First-principles data

Calculations on Ge(OH)-OGeOH + H2O2 in water, first intermediate of Ge-O bond cleavage without O-O scission of H2O2 (cluster model of GeO) (3 further explicit waters, etchant at 1 mol/L, associative path; at this point: adduct) with B3LYP-D4/C-PCM yield a Ge-O distance (bond to the leaving group) of 1.894 Å.
Calculations on the second transition state in the aqueous cleavage of the Ge-O bond of Ge(OGeH3)2(OH)-OGeH3 (a cluster model of GeO2) by H3PO4 (3 further explicit waters, etchant at 1 mol/L, associative path; at this point: 2 H transfers) with B3LYP-D4/C-PCM yield a Ge-O distance (bond to the leaving group) of 1.874 Å and a magnitude of the imaginary frequency of 614 cm-1.
With B3LYP-D4/C-PCM, we obtain for the intermediate in the aqueous cleavage of the Ge-O bond of Ge(OH)3-OH by F⁻ (3 further explicit waters, etchant at 1 mol/L, associative path; at this point: adduct) a Ge-O distance (bond to the leaving group) of 1.814 Å, a Ge-F distance (new bond) of 1.903 Å and an angle between the new bond and the bond to the leaving group of 88 degrees.
With B3LYP-D4/C-PCM, we obtain for the second TS in the Ge-O bond-breaking reaction of the GeO2 model cluster Ge(OH)3-OGe(OH)3 with HF2⁻(aq) (4 further explicit waters, etchant at 1 mol/L, associative path; at this point: H transfer) a Ge-O distance (bond to the leaving group) of 1.970 Å and a magnitude of the imaginary frequency of 388 cm-1.
Calculations on the second intermediate in the aqueous cleavage of the Ge-O bond of Ge(OH)F2-OSiH3 (a cluster model of SiGe's oxide) by HF (3 further explicit waters, etchant at 1 mol/L, associative path; at this point: adduct) with B3LYP-D4/C-PCM yield a Ge-O distance (bond to the leaving group) of 1.810 Å.
With ωB97X-D3(BJ), we obtain for the post-reaction complex for the gas-phase ligand metathesis Hf(CH3O)4 + GeH4 → HfH(CH3O)3 + GeH3OCH3 (spin multiplicity 1) a Ge-O distance (bond that the reaction forms) of 1.83 Å and a Ge-O Mayer bond order (bond that the reaction forms) of 0.78.
Calculations on the first transition state in the aqueous cleavage of the Ge-O bond of Ge(OH)F2-OSiH3 (a cluster model of SiGe's oxide) by F⁻ (3 further explicit waters, etchant at 1 mol/L, associative path; at this point: Ge-O forms) with B3LYP-D4/C-PCM yield a Ge-O distance (bond to the leaving group) of 1.736 Å, a magnitude of the imaginary frequency of 32 cm-1, a Ge-O distance (forming bond) of 3.485 Å and an angle between the forming bond and the bond to the leaving group of 69 degrees.
With B3LYP-D4/C-PCM, we obtain for TS2 for Ge–O cleavage in Ge(OGeH3)2(OH)-OGeH3 (GeO2 cluster model) by HF + H3O⁺ in water (3 further explicit waters, etchant at 1 mol/L, its parts already together, associative path; at this point: Ge-O breaks) a Ge-O distance (bond to the leaving group) of 2.556 Å and a magnitude of the imaginary frequency of 49 cm-1.
With B3LYP-D4/C-PCM, we obtain for the second transition state in the aqueous cleavage of the Ge-O bond of Ge(OH)3-OGe(OH)3 (a cluster model of GeO2) by HF (6 further explicit waters, etchant at 1 mol/L, associative path; at this point: H transfer) a Ge-O distance (bond to the leaving group) of 1.959 Å and a magnitude of the imaginary frequency of 400 cm-1.
Calculations on intermediate 1 in the scission of the Ge-O bond of GeO2 (cluster model Ge(OH)3-OGe(OH)3) by H3PO4 in an aqueous medium (6 further explicit waters, etchant at 1 mol/L, associative path; at this point: adduct) with B3LYP-D4/C-PCM yield a Ge-O distance (bond to the leaving group) of 1.799 Å.
Calculations on the first transition state for Ge-O bond cleavage by F⁻ in the GeO2 cluster model Ge(OGeH3)2(OH)-OGeH3 in water (3 further explicit waters, etchant at 1 mol/L, associative path; at this point: Ge-F forms) with B3LYP-D4/C-PCM yield a Ge-O distance (bond to the leaving group) of 1.793 Å, a magnitude of the imaginary frequency of 96 cm-1, a Ge-F distance (forming bond) of 2.454 Å and an angle between the forming bond and the bond to the leaving group of 172 degrees.
Calculations on Int2 (Ge(OH)-OGeOH + HCl, Ge–O cleavage, GeO cluster model, aq.) (3 further explicit waters, etchant at 1 mol/L, its parts already together, associative path; at this point: adduct) with B3LYP-D4/C-PCM yield a Ge-O distance (bond to the leaving group) of 1.861 Å.